Calculated properties

At the ωB97X-D3(BJ) level, an intermediate of the gas-phase ligand exchange Co(EtCp)2 + AlH3 → CoH(EtCp) + AlH2(EtCp) (doublet, with both the old and the new bonds) shows an entropy at 298 K and 1 bar relative to the separated reactants of -141.0 J/(mol K), a Co-Al distance (additional bond between the two reactants) of 2.57 Å, a Co-Al Mayer bond order (additional bond between the two reactants) of 0.32, a total Hirshfeld charge on the first reactant's atoms of 0.15 e and a net spin population on the first reactant's atoms of 1.00.
According to DFT (r2SCAN), an O atom (bonded to 1 In and 2 Ga; 3.43 Å from the defect) at interstitial H (charge -1; as a hydroxyl; nearest metals Ga at 2.6 Å, In at 2.6 Å, In at 2.6 Å, Ga at 3.1 Å and In at 3.2 Å) in a-InGaO (In:Ga = 1:1) (remark: not checked against measurements; a learned potential made the glass; it may ionize in a larger cell; metals trap two of the electrons, and in HSE06 such forms are almost never as stable as charge +1; includes a lasting rearrangement of the glass; without the cell's charged background, about 0.2 eV higher per unit of positive charge; with the core hole its sign may differ) has an initial-state O 1s binding-energy shift (relative to its element's mean in the defect-free film) of 0.33 eV and an initial-state O 1s binding-energy shift (relative to the same atom without the defect) of 0.17 eV.
According to RPBE on r2SCAN geometries, Rh diffusion by exchange with a vacancy in orthorhombic Ni2Si (dinickel silicide) [Pnma] (replacing nickel, paired with a nickel vacancy, b the shortest and c the longest axis) (remark: the same calculation in r2SCAN missed its lab check) has an activation energy of diffusion at a fixed vacancy concentration of 1.02 eV.
According to HSE06 (partly with r2SCAN force constants) + T-matrix and Boltzmann transport, the As interstitial (As(i)) in AlN (aluminum nitride) (uncharged defect with 1 unpaired spin, mean over directions) (remark: the same calculation in r2SCAN missed its lab check; leaves out scattering by the defect's spin or reorientation) has a threshold defect concentration (lowering the lattice thermal conductivity at 300 K by 10%) of 1.7e+18 cm⁻³ and a threshold defect concentration (lowering the lattice thermal conductivity at 300 K by 50%) of 3e+19 cm⁻³.